Compound	Space group	Case	Theory	Remark	sum of the unrelaxed surface energies of the two cleavage faces (γ1 + γ2) [J/m^2]	Rigid-block cohesive strength estimated at the separation of maximum traction in r2SCAN [GPa]
SnAu	P6₃/mmc	(0001) cleavage, NiAs-type lattice, fracture surfaces ending in Sn and Au respectively, their top layers 1.40 Å apart in the bulk	PBEsol on rescaled r2SCAN geometries	not checked against measurements	2.24	13.2